First-principles data

AlBNAs (No. 160), at 0.5 GPa | LDA | electronic DOS in a window of about ±0.2 eV centered on the Fermi energy 0.146 states/eV per atom